First-principles data

With LAK on r2SCAN geometries, we obtain for an O atom (bonded to 2 In and 2 Zn; 3.94 Å from the defect) at an O vacancy (charge +2; the missing O was bonded to 1 In, 1 Ga and 1 Zn; nearest metals Ga at 2.1 Å, In at 2.4 Å, Zn at 2.4 Å, Zn at 2.8 Å and In at 3.2 Å) in low-density amorphous InGaZnO4 (5.24 g/cm³) (remark: such values missed their lab check; a learned potential made the glass; the sign means little, as η is near 1) a quadrupole coupling C_Q of ¹⁷O of 2.26 MHz.